Computed values

In-Ga-Zn oxide (amorphous, 1:3:6 metal atomic ratio), Zn atom (neighbours O at 2.01, 2.02, 2.04 and 2.07 Å; H at 1.69 Å; nearest metal Ga at 2.76 Å; 1.69 Å from the defect) at interstitial H (charge -1; as H on metal; nearest metals Zn at 1.7 Å, Ga at 1.7 Å, Zn at 2.5 Å, Zn at 2.9 Å and Zn at 3.1 Å) / r2SCAN (remark: not checked against measurements; a learned potential made the glass; usually not the lowest form at this charge; without the cell's charged background, about 0.2 eV higher per unit of positive charge; with the core hole its sign may differ) / initial-state ΔBE(Zn 1s) vs. the Zn mean in the defect-free film -0.13 eV / initial-state contribution to the Zn 1s binding energy shift, referenced to the same atom with no defect present -0.39 eV
amorphous indium zinc oxide with an atomic In:Zn ratio of 1:5, Zn atom (bonded to 4 O; 3.11 Å from the defect) at an O vacancy with one H 2.7 Å away (charge -1; as H on metal; the missing O was bonded to 4 Zn; the metals nearest to the vacant site are Zn at 1.6 Å, Zn at 1.7 Å, Zn at 1.7 Å, Zn at 2.8 Å and Zn at 3.1 Å) / r2SCAN (remark: not checked against measurements; a learned potential made the glass; metals trap two of the electrons, and in HSE06 such forms are almost never as stable as charge +1; without the cell's charged background, about 0.2 eV higher per unit of positive charge; with the core hole its sign may differ) / initial-state ΔBE(Zn 1s) vs. the Zn mean in the defect-free film -0.11 eV / initial-state contribution to the Zn 1s binding energy shift, referenced to the same atom with no defect present 0.07 eV